Simulation summary

formula  case  theory  remark  lowest segregation energy, referenced to a substitutional site in bulk Mo (negative values favour segregation) [eV]
Ga at the Σ9 (221)[1-10] symmetric tilt grain boundary in bcc Mo  one solute atom per 0.89 nm²  r2SCAN meta-GGA  this method missed its lab check  -0.99